With r²SCAN, we obtain for nitrogen vacancy near the Al2O3/Al0.25Ga0.75N(0001) interface (6.1 Å into Al0.25Ga0.75N from interface 2, N-face Al0.25Ga0.75N (000-1) / Al2O3, 4-fold Ga coordination) (remark: one site in one model; not converged with the cell's size; the same calculation in HSE06 missed its lab check) a thermodynamic charge transition level ε(+3/+1) referenced to the Al0.25Ga0.75N valence band maximum of 0.41 eV.

Calculations on an Al vacancy near the interface of SiO2 on the polar faces of Al0.25Ga0.75N (3.1 Å into the Al0.25Ga0.75N from interface 1, the metal face, (0001), of Al0.25Ga0.75N against SiO2, at a site bonded to 4 N) with HISS (remark: one site in one model; the same calculation in HSE06 missed its lab check) yield a thermodynamic charge transition level ε(0/-1) referenced to the Al0.25Ga0.75N valence band maximum of 1.73 eV.

Calculations on an Al vacancy near the interface of Si3N4 on the polar faces of Al0.25Ga0.75N (1.4 Å into the Al0.25Ga0.75N from interface 2, the N face, (000-1), of Al0.25Ga0.75N against Si3N4, at a site bonded to 4 N) with HSE06 (remark: one site in one model; a metastable level; includes a wider rearrangement of the stack; this method missed its lab check) yield a thermodynamic charge transition level ε(+3/+2) referenced to the Al0.25Ga0.75N valence band maximum of 1.35 eV, an E_CBM(Al0.25Ga0.75N) − ε(+3/+2) of 2.37 eV, a (+3/+2) charge transition level above the VBM of amorphous Si3N4 of 0.88 eV, an E_CBM(a-Si3N4) − ε(+3/+2) of 3.57 eV, a thermodynamic charge transition level ε(+2/+1) referenced to the Al0.25Ga0.75N valence band maximum of 1.23 eV and an E_CBM(Al0.25Ga0.75N) − ε(+2/+1) of 2.49 eV.